polar orthorhombic (Pca21) HfO2 with Lu on 6.25% of the cation sites and Nb on 6.25% of the cation sites (stress-free, one quasi-random Hf28Lu2Nb2O64 cell) was studied in HSE06 (remark: not checked against measurements), where its mean optical permittivity equals 4.48.
the hydrolytic cleavage by H3O⁺(aq) of the Si–O bond in Si(OSiH3)2(NH2)-OSiH3 (a molecular model of SiO_xN_y) (3 further explicit waters, etchant at 1 mol/L, associative path) was studied in LC-ωPBE-D3(BJ)/SMD//B3LYP-D4 (remark: this method missed its lab check; in ωB97M-V/SMD it lies below a neighboring minimum, so is no barrier from that side), where its Gibbs energy of the third transition state relative to the separated reactants (H transfer, 25 °C) equals 13.8 kJ/mol.
the gas-phase reaction Nb(NtBu)(NEt2)3 → Nb(NtBu)(NHEt)(NEt2)2 + C2H4 was studied in ωB97M-V//PBE0-D3(BJ) (remark: not checked against measurements), where its reaction enthalpy at 298 K equals 79.3 kJ/mol, its Gibbs energy of reaction at 298 K and 1 bar equals 27 kJ/mol, its Gibbs energy of reaction at 500 K and 1 bar equals -9 kJ/mol and its Gibbs energy of reaction at 700 K and 1 bar equals -45 kJ/mol.
A surface O atom (bonded to 2 Ga, and to Zn of the adsorbate; 0.4 Å below the adsorbate-free surface's top heavy atom) beside intact adsorbed ZnEt2 on InGaZnO4 (amorphous, bare surface) (coverage 0.86 per nm²) was studied in PBEsol ΔSCF on r2SCAN+rVV10 geometries (remark: its lab check passed, but had no case like this; one small patch, and a learned potential made the glass; at best metastable, as a reacted form is lower), where its core-level O 1s binding energy (from the vacuum level of the adsorbate-free surface, calibrated to one measured line) equals 536.56 eV and its core-level O 1s binding-energy shift (relative to the substrate's own line) equals 0.48 eV.